Simulation summary

- reaction Cu(acac)2* → Cu(CH3C(O)CHC(CH2)O)(acac)* + H* on Al-terminated θ-CuAl2(001) precovered with 2.7 CH3CH(CH2)CH3 per nm², 1.83 nm² cell, acac: acetylacetonate: rev-vdW-DF2 (remark: the surface itself rearranges; the search may have missed a lower arrangement of the layer) C-H distance in the transition state (breaking bond) 1.68 Å, magnitude of the transition state's imaginary frequency (rigid slab) 1005 cm-1, net Bader charge on the adsorbate in the transition state -4.26 e, zero-point correction to the forward barrier -0.17 eV
- amorphous Ga-Zn mixed oxide with a molar Ga-to-Zn ratio of 2:1, O atom (bonded to 3 Ga; 3.87 Å from the defect) at interstitial H (charge +1; as a hydroxyl; nearest metals Ga at 2.4 Å, Zn at 2.5 Å, Zn at 2.5 Å, Ga at 2.7 Å and Ga at 2.8 Å): HSE06 on r2SCAN geometries (remark: such values missed their lab check; a learned potential made the glass) quadrupole coupling C_Q of ¹⁷O 4.43 MHz
- gaseous SiH2Br2, name: dibromosilane: ωB97X-D3(BJ) Hirshfeld charge on the Si atom 0.30 e, Hirshfeld charge on each H atom -0.06 e, Hirshfeld charge on each Br atom -0.09 e
- reaction of ScCl3 with HCOOH to form Sc(HCOO)Cl2 and HCl in the gas phase: ωB97X-D3(BJ) Sc-O distance (new bond in the first product) 2.09 Å, Sc-O Mayer bond order (new bond in the first product) 1.10, Hirshfeld charge on the Sc in the first product 0.67 e, H-Cl distance (new bond in the second product) 1.28 Å, H-Cl Mayer bond order (new bond in the second product) 0.99